Computed values

Calculations on thermal ALD of HfSi films on a (210)-oriented, Si-terminated HfSi substrate (b < c < a) by successive exposures to HfCl4 and SiH2Cl2 (doses: 10 Pa for 2 s then 100 Pa for 10 s, with 5 s purges) with a mean-field microkinetic model on r²SCAN+rVV10//rev-vdW-DF2 (worse than guessing on published processes) (remark: this model missed its lab check; some by-products' volatility is assumed; no growth of HfSi; that may be false, as this functional puts deposition too far uphill) yield a net Hf growth per cycle (400 °C) of 0.00 atoms/nm² and a net Si growth per cycle (400 °C) of 0.00 atoms/nm².